DFT results

| formula | symmetry | functional | result |
|---|---|---|---|
| Nb₃MnC | Cm | DFT (r2SCAN) | formation energy -0.19 eV per atom |
| MnAl₉Si₂ | P-3m1 | DFT (r2SCAN) | largest atomic magnetic moment 2.85 μ_B; saturation magnetization 0.00 T; magnitude of the spin polarization at the Fermi level 0.00 %; energy change from FM to the most stable non-FM ordering -7 meV per magnetic atom |
| AuSnF₃ | P2₁/m | r2SCAN+rVV10 | atomic volume 15.6 Å3/atom |
| FeGe2 | Fm-3m | DFT (r2SCAN) | magnetization M 0.00 μB/atom |
| MgSn₂Sb₂ | P6₃/mmc | r2SCAN+rVV10 | magnetization M 0.00 μB/atom |
| MnFeRuO₆ | P312 | r2SCAN+U | largest atomic magnetic moment 3.97 μ_B; saturation magnetization 0.13 T; energy change from FM to the most stable non-FM ordering -137 meV per magnetic atom |
| HfMnSn₂ | Pbam | DFT (r2SCAN) | mass per unit volume 9.72 g/cm³; signed distance to the hull of all other phases (positive above) 16 meV/atom; cohesive energy 4.23 eV per atom; electronic density of states at the Fermi level N(E_F) 0.45 per eV per atom |
| Ca₃TiO₄ | R-3m | r2SCAN+U | magnetization M 0.00 μB/atom |